Calculated properties

## amorphous ternary oxide containing gallium and zinc in a mole ratio of 2 to 1, Ga atom (neighbours O at 1.87, 1.91, 1.98 and 2.00 Å; H at 1.68 Å; nearest metal Ga at 2.88 Å; 1.68 Å from the defect) at an O vacancy holding one H (charge +1; as H on metal; the missing O was bonded to 2 Ga and 1 Zn; nearest metals Ga at 1.7 Å, Zn at 1.8 Å, Ga at 3.0 Å, Zn at 3.3 Å and Ga at 3.5 Å)
LAK on r²SCAN geometries results
remark: such values missed their lab check; a learned potential made the glass
NQCC C_Q for Ga-71: -8.6 MHz
EFG tensor asymmetry: 0.68

## amorphous Ga-Zn oxide (Ga:Zn = 5:1), Ga atom (bonded to 4 O at 1.79 to 1.89 Å) (the lower in coupling of 2 such), defect-free, quenched sample 6
r²SCAN with semicore states results
remark: such values missed their lab check; a learned potential made the glass
NQCC C_Q for Ga-71: -23.6 MHz

## amorphous indium gallium zinc oxide with an atomic ratio of In:Ga:Zn = 1:2:1, Ga atom (bonded to 4 O; 3.44 Å from the defect) at an O vacancy holding one H (charge -1; as H on metal; the missing O was bonded to 1 In and 2 Ga; nearest metals Ga at 1.7 Å, Ga at 2.1 Å, Ga at 2.5 Å, In at 3.2 Å and In at 3.4 Å)
r2SCAN results
remark: such values missed their lab check; a learned potential made the glass; metals trap two of the electrons, and in HSE06 such forms are almost never as stable as charge +1; includes a lasting rearrangement of the glass
NQCC C_Q for Ga-71: -16.9 MHz
EFG tensor asymmetry: 0.17

## amorphous ternary oxide containing gallium and zinc in a mole ratio of 1 to 1, Ga atom (bonded to 4 O; 3.58 Å from the defect) at an O vacancy (charge 0; the missing O was bonded to 2 Ga and 1 Zn; nearest metals Ga at 1.5 Å, Ga at 1.7 Å, Ga at 3.5 Å, Ga at 3.6 Å and Zn at 3.6 Å)
HSE06 on r²SCAN geometries results
remark: such values missed their lab check; a learned potential made the glass; includes a lasting rearrangement of the glass
NQCC C_Q for Ga-71: 9.9 MHz

## amorphous In-Ga-Zn oxide (In:Ga:Zn = 3:2:1), Ga atom (bonded to 4 O; 3.14 Å from the defect) at an O vacancy holding one H (charge -1; as H on metal; the missing O was bonded to 2 In, 1 Ga and 1 Zn; nearest metals Ga at 1.6 Å, In at 2.1 Å, In at 2.2 Å, Zn at 2.9 Å and Zn at 3.0 Å)
HSE06 on r²SCAN geometries results
remark: such values missed their lab check; a learned potential made the glass; it may ionize in a larger cell; metals trap two of the electrons, and in HSE06 such forms are almost never as stable as charge +1
NQCC C_Q for Ga-71: 15.9 MHz

## amorphous ternary oxide containing indium and gallium in a mole ratio of 1 to 2, Ga atom (bonded to 4 O; 3.25 Å from the defect) at interstitial H (charge -1; as a hydroxyl; nearest metals Ga at 2.5 Å, In at 2.7 Å, Ga at 3.1 Å, In at 3.2 Å and Ga at 3.2 Å)
LAK on r²SCAN geometries results
remark: such values missed their lab check; a learned potential made the glass; the structure isn't a minimum in HSE06; metals trap two of the electrons, and in HSE06 such forms are almost never as stable as charge +1; includes a lasting rearrangement of the glass; the sign means little, as η is near 1
NQCC C_Q for Ga-71: -12.6 MHz

## amorphous Ga2O3, Ga atom (bonded to 4 O; to 5 O without the defect; 3.44 Å from the defect) at interstitial H (charge +1; as a hydroxyl; nearest metals Ga at 2.4 Å, Ga at 2.4 Å, Ga at 2.8 Å, Ga at 3.0 Å and Ga at 3.3 Å)
HSE06 on r²SCAN geometries results
remark: such values missed their lab check; a learned potential made the glass; the sign means little, as η is near 1
NQCC C_Q for Ga-71: -6.1 MHz

## amorphous ternary oxide containing indium and gallium in a mole ratio of 1 to 1, Ga atom (bonded to 4 O; to 5 O without the defect; 2.18 Å from the defect) at an O vacancy (charge +2; the missing O was bonded to 3 Ga; nearest metals Ga at 2.2 Å, Ga at 2.2 Å, Ga at 2.8 Å, Ga at 2.9 Å and Ga at 3.5 Å)
r2SCAN results
remark: such values missed their lab check; a learned potential made the glass
NQCC C_Q for Ga-71: 16.9 MHz
EFG tensor asymmetry: 0.73

## amorphous indium gallium zinc oxide with an atomic ratio of In:Ga:Zn = 1:4:1, Ga atom (bonded to 4 O at 1.77 to 1.86 Å), quenched, defect-free, sample ID 6
r²SCAN with semicore states results
remark: such values missed their lab check; a learned potential made the glass
NQCC C_Q for Ga-71: -22.6 MHz

## amorphous In-Ga oxide (In:Ga = 1:5), Ga atom (neighbours O at 1.84, 1.93, 1.96 and 1.98 Å; H at 1.71 Å; nearest metal Ga at 2.66 Å; 1.71 Å from the defect) at interstitial H (charge -1; as H on metal; nearest metals Ga at 1.7 Å, Ga at 1.8 Å, Ga at 2.7 Å, Ga at 3.2 Å and Ga at 3.2 Å)
r2SCAN results
remark: such values missed their lab check; a learned potential made the glass; usually not the lowest form at this charge
NQCC C_Q for Ga-71: -25.1 MHz
EFG tensor asymmetry: 0.89